- thermal ALD of CoAl on Al/Co-terminated CoAl(110) from Co(iPr-dad)2, then Al(CH3)3, then H2, doses: 10 Pa for 2 s then 100 Pa for 10 s then 100 Pa for 10 s, with 5 s purges, iPr-dad: 1,4-diisopropyl-1,4-diazabutadiene: a mean-field microkinetic model on optB88-vdW//rev-vdW-DF2 (worse than guessing on published processes) (remark: this model missed its lab check; the model has no sink for the precursor's carbon, so any that stays limits growth; self-limited growth, off the film's composition, with solid Al4C3 favoured) net Al atom uptake per ALD cycle at 400 °C 4.9 atoms/nm², net Co atom uptake per ALD cycle at 400 °C 0.61 atoms/nm²
- platinum dialuminide (Fm-3m), C1 (fluorite) structure, hydrostatic pressure held at 4 GPa, pulled along [100] with the remaining stresses relaxed to that hydrostatic state, stress and strain zeroed after pressurization: DFT-r2SCAN ε_trans (⊥ load, ⊥ [010]) at ε_axial = +1% -0.4 %, ε_trans (⊥ load, ⊥ [010]) at ε_axial = +2.5% -1.0 %, ε_trans (⊥ load, ⊥ [010]) at ε_axial = +5% -1.9 %, ε_trans (⊥ load, ⊥ [010]) at ε_axial = +7.5% -2.9 %
- wurtzite BeO (P63mc), Re on Be's site: DD-RSH-CAM (remark: spin-orbit coupling matters here, and is left out; less sure for a partly filled d or f shell; a charge may not be stable; the host's gap may be too wide) transition level ε(-1/-2) measured from the VBM 9.23 eV, transition level ε(-1/-2) measured down from the CBM 2.43 eV, transition level ε(-2/-3) measured from the VBM 9.30 eV, transition level ε(-2/-3) measured down from the CBM 2.36 eV
- β-gallium oxide (C2/m), Li replacing Ga adjacent to Be replacing Ga, charge -2, spin 1/2, on the Ga site with 4 O at a mean 1.84 Å and the Ga site with 6 O at a mean 2.00 Å, about C1 symmetry, nucleus: Ga with 4 O at 1.82 to 1.88 Å, 1.88 Å from the atom with the most spin: DFT-HSE06 (remark: the isotropic part lacks core polarization) principal value of A(⁶⁹Ga) closest to zero -93.3 MHz, ⁶⁹Ga principal hyperfine coupling constant (second largest in magnitude) -97.1 MHz, gallium-69 hyperfine parameter along the principal axis of strongest coupling -99.5 MHz
- interstitial H near the interface of Si2N2O on Si(001), 0.1 Å into the amorphous Si2N2O from interface 2, bonded to 1 N at charge +1, bonded to 1 Si at charge -1: HISS (remark: one site in one model; a metastable level in HSE06; its depth differs with its charge; the same calculation in HSE06 missed its lab check) (0/-1) charge transition level above the Si VBM 0.75 eV
- SiH3OCH3* dissociation to CH3O* and SiH3* on the Si termination of ZrSi2(021) (c < a < b setting): harmonic transition-state theory on RPBE//rev-vdW-DF2 (remark: the reactant is unbound in this method, so this means little) log₁₀ of the forward rate constant k_f (s⁻¹) at 200 °C 11.5, log₁₀ of the forward rate constant k_f (s⁻¹) at 300 °C 11.8, log₁₀ of the forward rate constant k_f (s⁻¹) at 400 °C 12.1
- BH2 adsorbate on Ir(111) predosed with 1.9 hfac per square nanometre, 1.61 nm² cell, hfac: hexafluoroacetylacetonate: optB88-vdW//rev-vdW-DF2 (remark: the same calculation in rev-vdW-DF2 missed its lab check on clean surfaces; the clean surface's cell may differ in width) change in adsorption energy relative to the clean surface (positive = weaker binding) 0.07 eV
- GaN (10-10) surface, otherwise clean, reaction GaCl2* → GaCl* + Cl* (decomposition of an adsorbed fragment; the group's Cl moves to a surface N atom that is two bonds from its site, and its Ga atom bonds to a surface Ga atom that is three or more bonds from its site) at two bonded surface atoms (Ga-H and N-GaCl2), surface cell area 1.32 nm²: r²SCAN+rVV10 (remark: this method missed its lab check on barriers; a higher saddle may lie on the way; a spin crossing wasn't calculated; the surface rearranged as it relaxed) activation energy E_a 2.81 eV, reverse activation energy 0.37 eV
- non-crystalline Ga-Zn oxide of metal composition Ga:Zn = 1:5, O atom (bonded to 1 Ga and 3 Zn; 3.77 Å from the defect) at an O vacancy (charge 0; the missing O was bonded to 4 Zn; nearest metals Zn at 1.6 Å, Zn at 1.7 Å, Zn at 1.9 Å, Zn at 2.4 Å and Zn at 3.1 Å): LAK on r²SCAN geometries (remark: such values missed their lab check; a learned potential made the glass) electric quadrupole coupling constant C_Q of the O-17 nucleus -2.73 MHz
- inward hopping of F at the Cu (110) facet, fluorine at 1.8 atoms/nm², surface-to-subsurface, from the lowest-energy surface site to the lowest-energy site 2.15–4.3 Å deep: r²SCAN+rVV10 + harmonic transition-state theory on rescaled rev-vdW-DF2 geometries and vibrations (remark: not checked against measurements; has an imaginary mode, so a lower structure may lie near; a whole plane shifted sideways, so it may depend on the slab's size; the saddle leads to a state with a displaced host atom) common logarithm of the first-order rate constant (s⁻¹) at 200 °C -24.6, common logarithm of the first-order rate constant (s⁻¹) at 300 °C -18.1, common logarithm of the first-order rate constant (s⁻¹) at 400 °C -13.5
- a-In–Ga–Zn–O with cation ratio In:Ga:Zn = 1:2:1, O atom (bonded to 2 In and 1 Ga; 1.85 Å from the defect) at interstitial H (charge +1; as a hydroxyl; nearest metals Ga at 2.3 Å, Ga at 2.4 Å, In at 2.8 Å, Ga at 2.9 Å and In at 3.0 Å): DFT-r2SCAN (remark: not checked against measurements; a learned potential made the glass; includes a lasting rearrangement of the glass; without the cell's charged background, about 0.2 eV higher per unit of positive charge; with the core hole its sign may differ) initial-state O 1s core-level binding energy shift relative to the O average in the defect-free film 0.25 eV, initial-state chemical shift of the O 1s XPS binding energy from the same atom's defect-free value 0.48 eV
- Nb(110) with 0.8 Br/nm² on the terrace, etch step *NbBr2 + *Br → NbBr3(g) (the Nb is an adatom, and takes Br from the terrace), surface unit cell of 1.23 nm²: RPBE//r²SCAN+rVV10 (remark: not checked against measurements; a higher saddle may lie on the way) energy barrier 0.47 eV, E_a,rev (from the adsorbed products) 0.03 eV
- pristine Mo(110), Ti atom (bonded to 4 Br, and to 4 Mo of the surface) of intact adsorbed TiBr4, θ = 0.89 nm⁻²: r²SCAN on r²SCAN+rVV10 geometries (remark: partly dissociated, with a bond stretched by over 18%; at best metastable, as a reacted form is lower) atoms-in-molecules (AIM) charge on Ti in the ground state 1.21 e, Bader charge on Ti in the core-hole state, including the charge of the hole 0.85 e, Bader electrons gained by the adsorbate upon core-hole creation (overestimates the charge transfer) 1.27
- non-crystalline In-Ga oxide of metal composition In:Ga = 1:2, O atom (bonded to 1 In and 2 Ga at 1.85 to 2.45 Å), defect-free, melt-quenched sample 8: HSE06 on r²SCAN geometries (remark: such values missed their lab check; a learned potential made the glass) electric quadrupole coupling constant C_Q of the O-17 nucleus 4.63 MHz
- bare Ru(0001) surface, band of the antisymmetric Ru-C stretch of CH bonded to two C and Ru (mixed with the skeletal bend at CH bonded to two C and Ru; 2 modes per cell) at the reacting site after the step RuCp2 → C10H9Ru* + H* (RuCp2 dissociates at a C-H bond of a ring), 1.0 nm² supercell: DFT-PBEsol (remark: the product may have lower forms) ⟨d⟩ of the stretching bonds 2.169 Å
- a 2-atom Mg cluster on bare tetragonal W2N(001), of the β-Mo2N type, lowest form found, unreacted with the surface: DFT-PBEsol (remark: the same calculation in r2SCAN+rVV10 missed its lab check; the surface is metastable, as it has a lower form) binding energy per atom relative to isolated adatoms (positive = bound) 0.09 eV, detachment energy of one atom to an isolated adatom 0.18 eV, ΔE per atom relative to bulk metal -0.47 eV, cohesive energy per atom of the adsorbed cluster, including its bonding to the surface, vs. free atoms (positive = bound) 2.18 eV
- zinc-blende ZnS, Gd replacing Zn, Δμ_i = 0 for all elements, relative to the elemental phases: DFT-HSE06 (remark: the guest's 4f shell is frozen; not checked against measurements) formation energy with the Fermi level at midgap -1.55 eV, most stable charge state with the Fermi level at midgap 1 e, charge-state +1 formation energy (E_F at the VB maximum) -3.23 eV
- non-crystalline In-Zn oxide of metal composition In:Zn = 2:1, O atom (bonded to 2 In and 1 Zn; 3.35 Å from the defect) at interstitial H (charge +1; as a hydroxyl; nearest metals Zn at 2.4 Å, Zn at 2.5 Å, In at 2.6 Å, Zn at 2.6 Å and Zn at 3.0 Å): HSE06 on r²SCAN geometries (remark: such values missed their lab check; a learned potential made the glass) electric quadrupole coupling constant C_Q of the O-17 nucleus 4.87 MHz
- reaction of adsorbed HfBr4 with adsorbed SiI3 to adsorbed HfBr3 and adsorbed SiBrI3 on Si-terminated HfSi(210) (axes b < c < a): rev-vdW-DF2 (remark: this method missed its lab check; an adsorbate has partly split; close to its periodic image, so may depend on the cell's size; only an estimate, as no saddle converged; a reactant or product has no intact minimum) activation energy relative to the separately adsorbed reactants 0.51 eV
- aluminum arsenide, H interstitial adjacent to an As vacancy, charge +2, C3v symmetry, atom: the defect's H, with 1 Al as neighbours: DFT-r2SCAN ω_E (stiffest axis, all other atoms clamped) 1511 cm-1, middle principal Einstein frequency of the atom with the rest of the lattice held fixed 522 cm-1, Einstein wavenumber along the softest principal axis (all other atoms fixed) 519 cm-1
- fully strained Al0.25Ga0.75N epilayer on GaN(0001), N vacancy (charge -1; 4.2 Å into the GaN from the interface at the Ga face (0001) of GaN; nearest its centre are Ga at 1.8 Å, Ga at 1.8 Å and Ga at 1.8 Å) in a stack: PBEsol on HSE06 geometries (remark: atoms' shifts narrowly missed their lab check; one small model of the interface; the alloy is an ordered stand-in) defect-induced Ga 2p XPS binding energy shift in the initial-state approximation, averaged over the 2 atoms forming the lower-valued of 2 sets located 1.8 Å from the center of the defect -0.30 eV, defect-induced initial-state Ga 2p binding-energy shift for one atom 1.8 Å from the defect center (higher-valued of 2 site types at that distance) -0.26 eV, initial-state contribution to the defect-induced Ga 2p binding-energy shift of an atom 1.9 Å from the defect's center -0.30 eV, defect-induced N 1s BE shift without final-state effects (mean of 3 atoms 3.0 Å from the defect center) -0.20 eV, defect-induced N 1s BE shift without final-state effects (mean of 2 atoms 3.1 Å from the defect center) -0.26 eV, initial-state contribution to the defect-induced Ga 2p binding-energy shift of an atom 3.2 Å from the defect's center -0.38 eV
- clean AlN(10-10) surface, surface Al atom (bonded to 3 N, and to O of the adsorbate; 0.1 Å above the adsorbate-free surface's top heavy atom) beside intact adsorbed hexafluoroacetylacetone (enol), θ = 1.08 nm⁻²: r²SCAN ΔSCF on r²SCAN+rVV10 geometries (remark: its lab check passed, but had no case like this; its calibration, in a metal, may not carry over; at best metastable, as a reacted form is lower) BE(Al 2p3/2) relative to E_vac of the surface prior to adsorption (single-line experimental calibration) 78.61 eV
- cadmium telluride, Y replacing Cd, minimum-energy configuration at every charge state: DFT-r2SCAN (remark: not checked against measurements) ΔV_rel (q = +1, E_F = E_V) 19.4 Å3, relaxation volume in charge state +1 with the Fermi level at the conduction band minimum 32.2 Å3, ∂E^f/∂ε_biax, (001) plane, tensile ε > 0, q = +1, E_F = VBM -32 meV/%, strain derivative of the defect formation energy under uniaxial tension along [110], charge state +1, Fermi level at the VBM -16 meV/%
- SiCl3–Cl bond-breaking step SiCl4* → SiCl3* + Cl* on Ni-terminated δ-Ni2Si(100) (b < a < c) with 7.6 O nm⁻² preadsorbed, 1.05 nm² surface supercell: r²SCAN+rVV10//rev-vdW-DF2 (remark: the same calculation in rev-vdW-DF2 missed its lab check on clean surfaces' barriers; the surface itself rearranges; the layer rearranges into a lower form than its reference; the layer has a lower arrangement that the search missed; counts from the reactant's rearranged layer; may include a further rebuilding of the surface) activation energy (E_a) relative to the adsorbed reactant state 0.74 eV